DFT results

The reaction Si-O + HCl → Si-Cl + H-O of one molecule with one Si-O bond in amorphous Si4O5N2 (at one 1.64 Å bond picked as typical, with the attacked Si bonded to 3 O and 1 N, and the leaving O to 2 Si at an angle of 117° to the bond) was studied in r2SCAN on r2SCAN+rVV10 geometries (remark: the same calculation in r2SCAN+rVV10 missed its lab check on reaction energies; a learned potential made the glass), where its energy change on reaction, starting from the free gas and the gas-free glass (negative when favoured) equals 1.54 eV.